Computed values

[HISS+SOC] Na2LiGaI4 [I4/mmm]: min. optical phonon freq. at Γ (imag. as negative) = -89.72 cm⁻¹
[PBEsol] Rh3In [Pm-3m], on the lattice of Pt3In: min. optical phonon freq. at Γ (imag. as negative) = 96.92 cm⁻¹, electron-phonon interaction constant lambda = 0.732, electronic MFP λe (T = 300 K) = 2.612 nm